First-principles data

Formula; System; Functional; Remark; Result
SiGe(100) with an YGa2 overlayer; -; r²SCAN; -; areal energy density of the interface 0.50 J/m²
InAlAs2(110) with an Os overlayer; -; r²SCAN; -; areal energy density of the interface 1.54 J/m²
RuAs2(001) [Pnnm] on top of HfO2(101) [P42/nmc]; -; r2SCAN+rVV10 with HSE06 band edges; -; "VBO (RuAs2 − HfO2) 3.81 eV; CBO (RuAs2 − HfO2) -1.49 eV"
I41/amd Mo2N(101) on F-43m ScPtSb(110); -; r2SCAN+rVV10 with HSE06 band edges; this method failed a lab check: a barrier's change between two metals on one substrate; "electron barrier height 0.85 eV; hole barrier height -0.07 eV"
AlxGa1−xN (x = 0.25)–In0.125Al0.625Ga0.25N heterointerface grown on AlN(0001); -; HSE06 with spin–orbit coupling; this method failed a lab check: barrier for holes; VBO (Al0.25Ga0.75N − In0.125Al0.625Ga0.25N) 0.037 eV
HfN on 6H-SiC(000-1); -; r2SCAN with HSE06 band edges; this method failed its lab check; "electron barrier height 0.90 eV; hole barrier height 2.01 eV"
Si(110) with a MgIr2 overlayer; -; r²SCAN; -; areal energy density of the interface -0.77 J/m²
InxGa1−xSb (x = 0.375)–InxAl1−xSb (x = 0.4375) heterointerface grown on In0.125Al0.875Sb(110); -; HSE06 with spin–orbit coupling; -; "CBO (In0.4375Al0.5625Sb − In0.375Ga0.625Sb) 0.577 eV; VBO (In0.375Ga0.625Sb − In0.4375Al0.5625Sb) 0.223 eV; calculated band gap of In0.375Ga0.625Sb 0.295 eV; calculated band gap of In0.4375Al0.5625Sb 1.096 eV"
Cu2ZnGeSe4(001) [I-42m] with a Sr3Sn2O7(100) [Cmcm] overlayer; -; r2SCAN+rVV10; -; "work of separation W_sep 0.82 J/m²; shortest nearest-neighbour distance across the interface 1.93 angstrom; interfacial dipole energy -2.11 eV"
Rh2S3(001) [Pbcn] with a SrZrO3(001) [Pnma] overlayer; -; r2SCAN+rVV10; -; "work of separation W_sep 1.57 J/m²; shortest nearest-neighbour distance across the interface 2.08 angstrom; interfacial dipole energy -1.71 eV"
interstitial O at the C49-TiSi2(010)/Si0.5Ge0.5(001) interface; 2D concentration of 1.62×10¹⁴ atoms per cm²; r²SCAN; "another sort of site lies lower; an idealized interface; this method failed its lab check"; "ΔE (main interface site → interstitial site in bulk Si0.5Ge0.5) 0.45 eV; energy at an interstitial site in the interface with respect to the main interfacial site 0.00 eV; relative substitution energy, Si site, C49-TiSi2 bulk, vs. main interface site 2.36 eV; ΔE for the interstitial in bulk C49-TiSi2 vs. the main interface site 2.76 eV"
Si(100) with a HfRu overlayer; -; r2SCAN with HSE06 band edges; this method failed its lab check; "electron barrier height 0.26 eV; hole barrier height 0.86 eV"
P-3m1 MgAl2C2(0001) on F-43m InAs(110); -; r2SCAN+rVV10 with HSE06 band edges; -; "VBO (MgAl2C2 − InAs) 0.05 eV; CBO (MgAl2C2 − InAs) 2.29 eV"
BaTe3(100) [P-421m] with a La2Hf2O7(110) [Fd-3m] overlayer; -; r2SCAN+rVV10; -; "work of separation W_sep 0.49 J/m²; shortest nearest-neighbour distance across the interface 2.35 angstrom; interfacial dipole energy -1.39 eV"
P4/nmm LaOCl(001) on Fm-3m Au(100); -; r2SCAN+rVV10; this method missed its lab check; "static dielectric constant κ of the film's parent bulk crystal perpendicular to the interface 10.5; bulk ε∞,zz of the film material (z along the film normal) 3.95"
NiAl(110) in contact with CaTiO3(001) (orthorhombic perovskite type); -; r2SCAN+rVV10; -; interfacial distance 2.41 angstrom
Pnma GdGaO3(100) on F-43m ErNiSb(110); -; r2SCAN+rVV10; -; "work of separation W_sep 1.65 J/m²; shortest nearest-neighbour distance across the interface 2.05 angstrom; interfacial dipole energy 0.09 eV"
GeTe(11-20) [R3m] with a TiRu(110) [Pm-3m] overlayer; -; r2SCAN+rVV10; this method failed a lab check: work of separation; work of separation W_sep 2.47 J/m²
CdxMg1−xS (x = 0.75)–CdS heterointerface grown on InP(001); -; HSE06 with spin–orbit coupling; -; "CBO (CdS − Cd0.75Mg0.25S) -0.303 eV; VBO (Cd0.75Mg0.25S − CdS) -0.141 eV; calculated band gap of Cd0.75Mg0.25S 2.536 eV; calculated band gap of CdS 2.092 eV"
4H-SiC/a-Al0.7La0.3O1.5 interface; -; r2SCAN with hybrid band edges; a learned potential made the glass; VBO (barrier for holes) 2.316 eV
Pm-3m Mg3NF3(100) on I-42d CuAlTe2(001); -; r2SCAN+rVV10; -; "work of separation W_sep 0.30 J/m²; shortest nearest-neighbour distance across the interface 2.83 angstrom; interfacial dipole energy -1.07 eV"
CdxMg1−xSe (x = 0.6875)–CdxMg1−xSe (x = 0.875) heterointerface grown on GaSb(001); -; HSE06 with spin–orbit coupling; -; "CBO (Cd0.875Mg0.125Se − Cd0.6875Mg0.3125Se) -0.211 eV; VBO (Cd0.6875Mg0.3125Se − Cd0.875Mg0.125Se) -0.106 eV; calculated band gap of Cd0.6875Mg0.3125Se 1.921 eV; calculated band gap of Cd0.875Mg0.125Se 1.605 eV"
F-43m CuCl(110) on Fd-3m Si(110); -; r2SCAN+rVV10; -; "ideal work of separation 1.42 J/m²; smallest atom-to-atom distance between the two slabs 2.20 angstrom; dipole at the interface -0.16 eV"
GaAs(110) [F-43m] with a BiScO3(010) [Cc] overlayer; -; r2SCAN+rVV10; -; "work of separation W_sep 0.82 J/m²; shortest nearest-neighbour distance across the interface 1.81 angstrom; interfacial dipole energy -0.60 eV"